Simulation summary

| Formula | System | Method | Remark | Ionization potential [eV] |
|---|---|---|---|---|
| ordered InTe$_{0.5}$Se$_{0.5}$ | nanosheet | PBE+D3(BJ) | doubtful | 5.31 |